Computed values

a-InGaZnO4, H atom (neighbours Ga at 1.70 Å (which has 5 O), Zn at 1.79 Å (3 O); nearest O at 2.60 and 2.60 Å) at interstitial H (charge -1; as H on metal; nearest metals Ga at 1.7 Å, Zn at 1.8 Å, Ga at 2.9 Å, Zn at 2.9 Å and Ga at 3.2 Å); r²SCAN (remark: such values missed their lab check, which had only other elements; a learned potential made the glass; usually not the lowest form at this charge); C_Q (e²qQ/h) of ²H 0.061 MHz; η_Q 0.23